Computed values

reactant complex of the gas-phase reaction Mo(cyclo[CH2CHCHCHCHCHCH])(CO)2 + Si(OH)(CH3)(OSiH3)2 → MoH(cyclo[CH2CHCHCHCHCHCH])(OSi(CH3)(OSiH3)2)(CO)2, singlet; second reactant: a molecular model of a silanol beside a methyl; surface modeled: a low-k organosilicate
functional: ωB97M-V//ωB97X-D3(BJ)
remark: not checked against measurements
enthalpy relative to the separated reactants at 298 K: -127.8 kJ mol⁻¹

H3PO4-mediated Ga–P bond scission in the GaP model cluster Ga(OH)2(H2O)-PH2 in water, 1 extra explicit water, etchant concentration 1 mol dm⁻³, route on which the metal binds the new group first
functional: B3LYP-D4/C-PCM
remark: this method missed its lab check; the metal has fewer neighbors than in many solids, so may react far more easily than its film; the metal may hold too few waters; ωB97M-V's barriers on metals are below measured ones
G(top) − G(bottom) at 25 °C for the two points that set the ωB97M-V barrier: 59.8 kJ mol⁻¹

Nb_6 on bare Ge(100)-p(2×2) with tilted (buckled) dimers, minimum-energy configuration found, non-reacted with the surface
functional: rev-vdW-DF2
remark: the same calculation in r2SCAN+rVV10 missed its lab check; may include a change of the surface itself; an atom lies within the surface; a larger cell may hold a lower, longer shape; rests on an intact structure that is metastable against reacting with the surface; the program warned about an electronic state
mean adsorption energy per atom relative to free atoms (positive = exothermic): 6.42 eV

GaAs, Si_Ga-V_Ga associate, 0 charge state, S = 1, near-C1 symmetry
functional: DD-PBE0 on HSE06 geometries
remark: the ground state is unsure
sum of As atomic spin populations: 1.71 electrons
sum of Ga atomic spin populations: 0.28 electrons
sum of Si atomic spin populations: 0.01 electrons

melt-quenched amorphous InGaZnO4 (quench rate 3 K/ps), Ga atom (bonded to 5 O; 3.30 Å from the defect) at interstitial H (charge +1; as a hydroxyl; nearest metals Ga at 2.4 Å, Zn at 2.5 Å, In at 2.9 Å, Zn at 3.0 Å and Ga at 3.3 Å)
functional: r2SCAN meta-GGA
remark: such values missed their lab check; a learned potential made the glass
quadrupole interaction constant C_Q of the ⁷¹Ga nucleus: 17.2 MHz
η_Q: 0.73

heavily silicon-doped BP (F-43m, 1.3×10²¹ dopant atoms/cm³ on 3.12% of the boron sites), periodic neutral impurities, r2SCAN lattice of the undoped host, spin-orbit coupling neglected
functional: r2SCAN meta-GGA
remark: not checked against measurements
free-electron density normalized to the dopant density (n/N_dop): 1

a 4-atom Ta cluster on β-Si3N4(10-10) with 4.5 NH2 and 4.5 NH per nm², lowest form found, unreacted with the surface
functional: rev-vdW-DF2
remark: the same calculation in r2SCAN+rVV10 missed its lab check; may include a change of the surface itself; rests on an intact structure that is metastable against reacting with the surface
E_b/n relative to isolated adatoms (positive = attractive): 3.26 eV
energy required to detach a single atom from the cluster onto the bare surface as an isolated adatom: 4.52 eV
formation energy per atom relative to the bulk metal: 3.17 eV
mean adsorption energy per atom relative to free atoms (positive = exothermic): 5.08 eV
fragmentation energy into adsorbed clusters of 2 and 2 atoms: 5.73 eV

unmodified silver (111), ordered monolayer of the thiol C11H22S (R-SH → RS* + ½ H2, R = undec-10-enyl), 4.63 molecules/nm², 1 per cell
functional: BEEF-vdW on rev-vdW-DF2 geometries
remark: not checked against measurements; without the metal adatoms that real thiolates bind
reaction energy per molecule relative to the uncoated surface and gas-phase molecules (negative = favorable): -0.90 eV